Calculated properties

Q: What does r²SCAN+rVV10 give for LiNbN2 (space group P21/m)?
A: The energy above competing phases is 28 meV/atom.

Q: What does DFT-r2SCAN give for lithium manganese iron oxide (Li₇Mn₂Fe₇O₁₆) (space group P1)?
A: The energy above competing phases is 14 meV/atom.

Task: estimate the r²SCAN+U result for manganese tin oxide (MnSnO₄) (space group P2/c).
Answer: energy above competing phases 42 meV/atom

Task: estimate the r²SCAN+U+rVV10 result for lithium chromium oxide (Li₁₃Cr₅O₁₈) (space group Fdd2).
Answer: energy above competing phases 49 meV/atom

Q: What does DFT-r2SCAN give for LiB₄F₁₃ (space group P1)?
A: The energy above competing phases is 13 meV/atom.

Q: What does DFT-PBE give for vanadium molybdenum boride (VMo₄B₁₅) (space group P6̄m2)?
A: The energy above competing phases is 33 meV/atom, the cohesive energy is 6.56 eV/atom and the states at Fermi level is 0.20 per eV per atom.

Q: What does DFT-r2SCAN give for tantalum gallium carbide (Ta₂GaC) (space group R3m)?
A: The energy above competing phases is -19 meV/atom and the states at Fermi level is 0.34 per eV per atom.

Task: estimate the DFT-r2SCAN result for sodium bismuth oxide (Na₃BiO₄) (space group C2/m).
Answer: energy above competing phases 17 meV/atom

Task: estimate the r²SCAN+D4 result for Te₁₈Cl₂ (space group C2).
Answer: energy above competing phases 32 meV/atom

Q: What does r²SCAN+rVV10 give for Ti₄TaTc₄ intermetallic (space group I4mm)?
A: The energy above competing phases is 23 meV/atom and the states at Fermi level is 0.90 per eV per atom.

Task: estimate the r²SCAN+U result for lithium iron fluoride (Li₄Fe₃F₁₂) (space group P1).
Answer: energy above competing phases 29 meV/atom

Task: estimate the r²SCAN+rVV10 result for silver cadmium selenide (Ag₂CdSe₂) (space group P3̄m1).
Answer: energy above competing phases 58 meV/atom and states at Fermi level 0.01 per eV per atom

Q: What does DFT-r2SCAN give for GdYbLuO4 (space group Pmc21)?
A: The energy above competing phases is 21 meV/atom.

Q: What does DFT-PBE give for ZrNiGe (space group P63mc)?
A: The energy above competing phases is 33 meV/atom.

Task: estimate the r²SCAN+rVV10 result for Cs₃Rb₃Au₂(N₃)₄ (space group C2/m).
Answer: energy above competing phases 30 meV/atom

Task: estimate the r²SCAN+rVV10 result for BeHAsO₄·H₂O (space group P1).
Answer: energy above competing phases 33 meV/atom